Calculated properties

Calculations on a substitutional nickel impurity at the hafnium site in m-hafnium oxide (charge 0, spin 1, about C1 symmetry, nucleus: O with 1 Ni at 2.18 Å and 2 Hf at 2.21 to 2.25 Å, 2.18 Å from the atom with the most spin) with r2SCAN on HSE06 geometries (remark: the ground state is unsure; in a test radical the isotropic part was over 25% off the all-electron value) yield an isotropic ¹⁷O hyperfine coupling a of -74.1 MHz and an axial ¹⁷O hyperfine coupling b (A∥ = a + 2b) of -58.3 MHz.
With ωB97M-V//r2SCAN+rVV10 with a CCSD(T) cluster correction, we obtain for the etch step (*O)2SiF2 + HF(g) → (*O)SiF3 + *OH (HF breaking the Si-O back bond; once the site has reacted with 1 HF) on amorphous SiO2 (4.1 OH/nm²) (initial bond lengths at one Si site: Si–F 1.57 and 1.58 Å, Si–O 1.59 and 1.61 Å, cell area 1.45 nm²) (remark: r2SCAN+rVV10 missed its lab check on barriers; one patch of a glass that a learned potential made; one site of one small amorphous model; the surface is metastable, as it has a lower form) an activation barrier (from the adsorbed state) of 1.53 eV, a transition-state energy (relative to the separated reactants) of 0.94 eV and a reverse barrier of 1.54 eV.
Calculations on an isolated pair of neutral Sc and Lu atoms (lowest electronic state found) with scalar-relativistic r2SCAN yield an energy of the next electron configuration found above the lowest (0.3 Å apart) of 0.56 eV, an energy of the next electron configuration found above the lowest (0.35 Å apart) of 0.14 eV, an energy of the next electron configuration found above the lowest (0.5 Å apart) of 0.97 eV, an energy of the next electron configuration found above the lowest (0.6 Å apart) of 0.81 eV, an energy of the next electron configuration found above the lowest (0.7 Å apart) of 0.83 eV and an energy of the next electron configuration found above the lowest (0.8 Å apart) of 0.37 eV.
With ωB97X-D3(BJ), we obtain for the prereaction adduct in the vapor-phase silylation RhCl(CO)2 + SiH4 → Rh(SiH3)(CO)2 + HCl (singlet state) an entropy at 298 K and 1 bar relative to the separated reactants of -135.9 J/(mol K), a Rh-H distance (additional bond between the two reactants) of 1.62 Å, a Rh-H Mayer bond order (additional bond between the two reactants) of 0.55 and a total Hirshfeld charge on the first reactant's atoms of 0.02 e.
With RPBE//rev-vdW-DF2, we obtain for the reaction Al(CH2CHCH2)(N(CH3)2)* → Al(N(CH3)2)* + CH2CHCH2* on Al/Ir-terminated IrAl(110) an activation barrier from the adsorbed reactant of 0.28 eV.
With r2SCAN, we obtain for a-InGaZnO (In:Ga:Zn = 2:2:1) with one O atom replaced by Cl (on a threefold O site with Ga (1.83, 1.87 Å) and In (2.19 Å) neighbors in the defect-free host, Fermi energy at the conduction band edge, with respect to ½Cl2 and ½O2) (remark: a learned potential made the glass; not checked against measurements; one site in one model; in a larger cell the conduction band may take its electrons) a formation energy (charge -1) of 3.58 eV.
Calculations on an atomic I overlayer on Si-terminated PtSi(011), with axes b < a < c (simulation cell of 1.58 nm² in the surface plane) with optB88-vdW//rev-vdW-DF2 (remark: not checked against measurements; at best metastable in rev-vdW-DF2; lies above a mixture of thinner and denser layers in rev-vdW-DF2) yield a mean formation energy per adsorbate (8.2 per nm², against I2(g)) of -1.01 eV.
Calculations on one impact of a neutral 5 eV Cl atom on Cl-terminated Si(100)-(2×1) (one Cl per dimer atom) (incident along the normal, aimed at a point 0.1 Å from the highest Si atom, on a line that passes 0.75 Å from Cl 1.9 Å above the top and 0.10 Å from Si at the top, slab at 0 K, depths below the host's highest atom, negative above it) with r2SCAN molecular dynamics (remark: one trajectory, not a mean) yield a kinetic energy of the slab (at 1.3 fs) of 0.00 eV, a kinetic energy of the slab (at 13.1 fs) of 0.00 eV, a kinetic energy of the slab (at 24.9 fs) of 0.01 eV, a kinetic energy of the slab (at 37.4 fs) of 0.19 eV, a kinetic energy of the slab (at 44.2 fs) of 0.90 eV and a kinetic energy of the slab (at 60 fs) of 3.43 eV.
Calculations on a C atom (bonded to 3 H and In; C-In 2.22 Å) of intact adsorbed InMe3 on Mo(110) with half a monolayer of O adsorbed at three-fold hollows in a (2×1) pattern (surface concentration Γ = 0.89 nm⁻²) with r2SCAN ΔSCF on r2SCAN+rVV10 geometries (remark: not checked against measurements; at best metastable, as a reacted form is lower) yield a core-level C 1s binding-energy shift (relative to C bonded to 3 H and In in gaseous InMe3, after adding the adsorbate-free surface's work function) of -1.57 eV, an initial-state part of the C 1s shift (relative to C bonded to 3 H and In in gaseous InMe3, after adding the adsorbate-free surface's work function) of 0.78 eV and a final-state (screening) part of the C 1s shift (relative to C bonded to 3 H and In in gaseous InMe3, after adding the adsorbate-free surface's work function) of -2.35 eV.
With scalar-relativistic r2SCAN, we obtain for an isolated neutral La–Lu atom pair (unrestricted formalism, lowest electronic state obtained) an expectation value of S² (2.6 Å apart) of 6.17.
Calculations on an O atom (bonded to 4 In; to 4 In and 1 Zn without the defect; 2.63 Å from the defect) at an O vacancy holding two H (charge 0; as two H on metals; the missing O was bonded to 2 In and 1 Ga; nearest metals Ga at 1.9 Å, In at 2.0 Å, In at 2.5 Å, Zn at 3.1 Å and Ga at 3.4 Å) in InGaZnO4 (amorphous, quench rate = 3 K/ps) with r2SCAN (remark: not checked against measurements; a learned potential made the glass; with the core hole its sign may differ) yield an initial-state O 1s binding-energy shift (relative to its element's mean in the defect-free film) of 0.14 eV and an initial-state O 1s binding-energy shift (relative to the same atom without the defect) of 0.07 eV.
With rev-vdW-DF2, we obtain for COOH adsorbed on Ru(0001) precovered with 1.3 (EtCp) per nm² (1.59 nm² cell) a net Bader charge on the adsorbate of -0.47 e, a work function change on adsorption of 0.09 eV and a highest harmonic wavenumber of the adsorbate of 3510 cm-1.
Calculations on a free-standing 4.04 nm thick (111) film of NiSi2 [Fm-3m] (39 atomic layers, both faces Si-terminated and cut 0.78 Å above the next Ni layer) with r2SCAN yield a relaxed interlayer spacing (layers 1 and 2 from the top) of 0.707 Å, a relaxed interlayer spacing (layers 2 and 3 from the top) of 0.692 Å and a relaxed interlayer spacing (layers 3 and 4 from the top) of 1.591 Å.
Calculations on gaseous Co(NMe2) (name: (dimethylamido)cobalt) with ωB97M-V//ωB97X-D3(BJ) (remark: a ground state's spin is unsure; spin-contaminated; not a one-electron transition, so may not be a spectrum's first strong band) yield a Co 3d share of the orbital emptied by vertical ionization of 99 % and a root-mean-square radius of the orbital emptied by vertical ionization of 0.7 Å.
With a collision-limit estimate on CCSD(T)//PBE0-D3(BJ), we obtain for the gas-phase reaction MoOBr3 → MoBr3 + O (remark: not checked against measurements) a log10 of an upper bound on the high-pressure rate constant in s⁻¹ (200 °C) of -48.5, a log10 of an upper bound on the high-pressure rate constant in s⁻¹ (300 °C) of -37.1 and a log10 of an upper bound on the high-pressure rate constant in s⁻¹ (400 °C) of -29.1.
Calculations on a Zn atom (bonded to 4 O; 3.05 Å from the defect) at an O vacancy (charge +2; the missing O was bonded to 2 In and 1 Zn; nearest metals Zn at 2.1 Å, In at 2.4 Å, In at 2.4 Å, Zn at 3.0 Å and In at 3.3 Å) in a-InGaZnO (In:Ga:Zn = 5:1:6) with LAK on r2SCAN geometries (remark: such values missed their lab check; a learned potential made the glass; includes a lasting rearrangement of the glass) yield a quadrupole coupling C_Q of ⁶⁷Zn of 7.9 MHz.